Simulation summary

rev-vdW-DF2 gives the elementary step CH3C(CH2)OH* + * → CH3C(CH)OH* + H* on Ru(10-15) (remark: this method missed its lab check) an E_a from the adsorbed reactant of 0.49 eV and an apparent activation barrier, referenced to the gas-phase reactant of -1.46 eV.
optB88-vdW//rev-vdW-DF2 gives the elementary step MoO(CH3)Cl* + * → MoO(CH3)* + Cl* on Mo(110) (remark: the same calculation in rev-vdW-DF2 missed its lab check) an E_a from the adsorbed reactant of 0.14 eV.